First-principles data

Crystal & Space group & Theory & Remark & ΔH_mix relative to ScAgTe2 (P-3m1) and ScAgSe2 (P-3m1) [meV per atom] \\
\hline
Sc3Ag3TeSe5 & P31m & PBE0 & doubtful: it includes the strain energy of another functional's geometry & 4.566 \\